Calculated properties

| Formula | Case | Theory | Remark | Bare-surface work function Φ0 [eV] |
|---|---|---|---|---|
| bare Cu(100) | ordered monolayer of the amine C18H39N (R-NH2 → RNH2*, R = octadecyl), 5.26 molecules per nm², 2 per cell | BEEF-vdW on rev-vdW-DF2 geometries | not checked against measurements | 4.74 |